Sc₂Ru₃Pd₃C₂ in P4̄m2 was studied in revPBE, where its density of states within about 0.2 eV of the Fermi level equals 0.558 states/eV per atom.